Computed values

- O13S4Sr [P1]: r²SCAN, of the electrons alone, at long wavelengths optical birefringence 0.093, refractive index 1.535